{"compound": "La2 N2 Te2 Ti1", "space_group": "I4/mmm", "method": "HSE06", "theoretical lowest direct bandgap [eV]": 0.472}
{"compound": "Mo2Co5Rh", "space_group": "Amm2", "system": "+3% biaxial strain in the (010) plane, other dimensions held", "method": "HSE03", "density of states within about 0.2 eV of the Fermi energy [states/eV per atom]": 0.532, "spin polarization near EF [%]": 11.82, "maximum atom-resolved spin moment [μB]": 1.916}
{"compound": "Rh1 Ti1 V1", "space_group": "P2/c", "system": "+1.5% (001) biaxial strain", "method": "PBEsol", "density of states within about 0.4 eV of the Fermi energy [states/eV per atom]": 1.063, "strain energy per atom [meV per atom]": 5.473, "mean in-plane stress σ∥ (positive = tensile) [GPa]": 4.057}
{"compound": "Ni2CuAuTe8", "space_group": "C2/m", "method": "rev-vdW-DF2", "volume per atom [Å³ per atom]": 24.0}
{"compound": "Cu2 O4 Sc1", "space_group": "I41/a", "system": "lattice fixed to that of GdCu2O4", "method": "PBEsol+SOC", "total magnetic moment per atom [Bohr magnetons per atom]": 0.11}
{"compound": "Co6 Cu1 Ti5", "space_group": "Immm", "system": "uniaxially strained by +3% along [001], zero transverse strain", "method": "r2SCAN", "mean nearest-neighbour distance [Å]": 2.496, "shortest Ti–X distance (X in the first shell) [Å]": 2.452, "longest Ti bond length in the first coordination shell [Å]": 3.071}
{"compound": "C10H10F2CdN6O2", "space_group": "P-1", "method": "rVV10", "remark": "doubtful", "electron band mass [m_e]": 3.32}
{"compound": "Ge1 N1 O2 Sc1", "space_group": "I212121", "method": "HSE06", "E_f [eV/atom]": -1.84}